Simulation summary

compound; symmetry; case; functional; remark; result; expt.
GaAl6NAs6; Cm; -; r²SCAN; -; "mass density 4.013 g/cm³; mean NN distance 2.299 Å; a 16.72 Å; unit-cell edge length b 3.891 Å; length of lattice vector c 9.500 Å; angle between the a and c axes of the conventional cell 111.4 °"; -
MgZn2HgSe4; Aem2, orthorhombic; -; HSE06; -; "mass density 5.498 g/cm³; mean NN distance 2.505 Å; a 8.347 Å; unit-cell edge length b 8.325 Å; length of lattice vector c 11.68 Å"; -
Be2Hg3S4Se; Imm2; -; HSE06; -; "mass density 6.450 g/cm³; mean NN distance 2.333 Å; a 3.810 Å; unit-cell edge length b 3.846 Å; average nearest-neighbor distance at the 4-coordinate Be site 2.205 Å"; -
Ag4ZrTe4; I-42m, tetragonal; -; r²SCAN; -; "mass density 6.269 g/cm³; mean NN distance 2.780 Å; a 6.489 Å; length of lattice vector c 13.00 Å; average nearest-neighbor distance at the 4-coordinate Zr site 2.795 Å"; -
PdGeS4; P2/m, monoclinic; -; r²SCAN+D3(BJ); -; "mass density 4.366 g/cm³; mean NN distance 2.374 Å; a 5.957 Å; unit-cell edge length b 3.442 Å; length of lattice vector c 6.020 Å; angle between the a and c axes of the conventional cell 108.7 °"; -
FeCo2Pt5; Imma, orthorhombic; -; r²SCAN; -; "mass density 16.92 g/cm³; mean NN distance 2.654 Å; a 7.671 Å; unit-cell edge length b 7.676 Å; length of lattice vector c 7.660 Å"; -
In2LaPt; Cmcm, orthorhombic; -; r²SCAN; -; "mass density 9.848 g/cm³; mean NN distance 2.878 Å; a 4.613 Å; unit-cell edge length b 10.91 Å; length of lattice vector c 7.555 Å; average nearest-neighbor distance at the 12-coordinate In site 3.233 Å"; -
MgZrRuRh; P-43m, cubic; -; r²SCAN; -; "mass density 8.220 g/cm³; mean NN distance 2.743 Å; a 6.368 Å"; -
Ba2ZnSn; Imm2, orthorhombic; -; r²SCAN; -; "mass density 5.628 g/cm³; mean NN distance 3.106 Å; a 4.406 Å; unit-cell edge length b 5.618 Å; length of lattice vector c 10.94 Å; average nearest-neighbor distance at the 2-coordinate Sn site 2.715 Å"; -
Nb3C2; P4/mbm, tetragonal; -; r²SCAN; -; "mass density 8.292 g/cm³; mean NN distance 2.317 Å; a 6.179 Å; length of lattice vector c 3.176 Å; mean first-shell distance at the C site 2.309 Å"; -
ZrRuCo4; F-43m, cubic; +1% biaxial strain in the (001) plane; PBEsol; -; "mass density 9.423 g/cm³; mean NN distance 2.488 Å; shortest Co–X distance (X in the first shell) 2.355 Å; maximum first-shell Co–neighbour separation r_max 2.389 Å; strain along the (001) plane normal -0.986 %"; -
FrKNaAs; P-3m1, trigonal; -; HSE06; -; "mass density 3.584 g/cm³; mean NN distance 3.342 Å; a 5.297 Å; average nearest-neighbor distance at the 10-coordinate As site 3.458 Å"; -
VSTe; I2_12_12_1, orthorhombic; -; r²SCAN; -; "mass density 3.974 g/cm³; mean NN distance 2.333 Å; a 5.620 Å; unit-cell edge length b 5.897 Å; length of lattice vector c 10.62 Å; average nearest-neighbor distance at the 2-coordinate V site 2.217 Å"; -
Ag2InGaSe4; P-3m1, trigonal; -; r²SCAN; -; "mass density 5.761 g/cm³; mean NN distance 2.516 Å; a 3.911 Å; length of lattice vector c 15.58 Å; average nearest-neighbor distance at the 4-coordinate Se site 2.622 Å"; -
SnTeS4; P-1, triclinic; P-1 order with 50% unlike pairs; HSE06+D3; -; "mass density 4.153 g/cm³; mean NN distance 2.475 Å; a 8.338 Å; unit-cell edge length b 8.476 Å; length of lattice vector c 9.831 Å"; -
ZnIn2SnN4; Pm, monoclinic; -; r²SCAN; -; "mass density 6.682 g/cm³; mean NN distance 2.070 Å; a 5.610 Å; unit-cell edge length b 3.463 Å; length of lattice vector c 6.008 Å; angle between the a and c axes of the conventional cell 90.08 °"; -
Cd2OSe; P4/nmm; -; r²SCAN; -; "mass density 6.985 g/cm³; mean NN distance 2.337 Å; a 4.286 Å; length of lattice vector c 8.279 Å; mean first-shell distance at the Cd site 2.257 Å"; -
CaIn2BaCl6; R3; -; HSE06; -; "mass density 2.957 g/cm³; mean NN distance 2.868 Å; a 7.825 Å; length of lattice vector c 19.69 Å; average nearest-neighbor distance at the 6-coordinate Ba site 3.054 Å"; -
CSe2; Pbcn, orthorhombic; -; HSE06+D3; -; "mass density 2.755 g/cm³; mean NN distance 1.687 Å; a 6.311 Å; unit-cell edge length b 8.308 Å; length of lattice vector c 7.815 Å; mean first-shell distance at the Se site 1.687 Å"; -
FeS6F2; P-1, triclinic; spins alternating (010) planes; r²SCAN+rVV10; -; "mass density 2.880 g/cm³; mean NN distance 1.999 Å"; -
TaVIr2; I4/mmm, tetragonal; -; r²SCAN; -; "mass density 17.22 g/cm³; mean NN distance 2.736 Å"; -
Zn2SSe; Pmn21; -; r²SCAN; -; "mass density 4.760 g/cm³; mean NN distance 2.363 Å; a 3.902 Å; unit-cell edge length b 6.763 Å; length of lattice vector c 12.79 Å"; -
Ge2H2Cl4; P2_1/c, monoclinic; -; r²SCAN+D3(BJ); -; "mass density 2.555 g/cm³; mean NN distance 1.834 Å; a 7.144 Å; unit-cell edge length b 6.629 Å; length of lattice vector c 8.220 Å; angle between the a and c axes of the conventional cell 105.2 °"; -
PuBr3; P6_3/m, hexagonal; -; PBEsol; -; "mass density 7.149 g/cm³; mean NN distance 2.975 Å; a 7.794 Å; length of lattice vector c 4.271 Å; average nearest-neighbor distance at the 3-coordinate Br site 3.010 Å"; PuBr3 (Cmcm): density = 6.75 g/cm³ (298 K, X-ray)
NbRuCoAl9; R3, rhombohedral; -; PBEsol; -; "mass density 4.644 g/cm³; mean NN distance 2.597 Å; a 4.894 Å; length of lattice vector c 25.64 Å; average nearest-neighbor distance at the 12-coordinate Nb site 2.801 Å"; -
Pt3Ag2Cu2; C2/m, monoclinic; -; PBEsol; -; "mass density 15.21 g/cm³; mean NN distance 2.655 Å; a 9.033 Å; unit-cell edge length b 2.756 Å; length of lattice vector c 8.166 Å; angle between the a and c axes of the conventional cell 94.37 °"; -
CdZn2HgTe4; I-4, tetragonal; -; HSE06; -; "mass density 6.196 g/cm³; mean NN distance 2.709 Å; a 6.362 Å; length of lattice vector c 12.64 Å; average nearest-neighbor distance at the 4-coordinate Te site 2.751 Å"; -
Pt2Cu2Mn; R-3m, rhombohedral; -; r²SCAN; not the ground state; "mass density 13.72 g/cm³; mean NN distance 2.604 Å; a 2.726 Å; length of lattice vector c 32.27 Å; average nearest-neighbor distance at the 12-coordinate Mn site 2.652 Å"; -
pyrochlore La2Sn2O7; -; -2% uniaxial strain along [001]; r²SCAN; -; "mass density 6.801 g/cm³; mean NN distance 2.141 Å; shortest Sn–X distance (X in the first shell) 2.071 Å; maximum first-shell Sn–neighbour separation r_max 2.086 Å; strain averaged over the two transverse directions 0.620 %"; -
CuNi3S4; P-43m; -; PBEsol; -; "mass density 4.920 g/cm³; mean NN distance 2.208 Å; a 4.989 Å; average nearest-neighbor distance at the 4-coordinate Cu site 2.269 Å"; -
AuAgGe4P4; P2/c, monoclinic; -; PBEsol; -; "mass density 6.327 g/cm³; mean NN distance 2.367 Å; a 6.381 Å; unit-cell edge length b 3.941 Å; length of lattice vector c 16.09 Å; angle between the a and c axes of the conventional cell 111.1 °"; -
La3Si2C2; I4/mmm; -; PBEsol; -; "mass density 5.695 g/cm³; mean NN distance 2.245 Å; a 3.820 Å; length of lattice vector c 19.86 Å; mean first-shell distance at the La site 3.237 Å"; -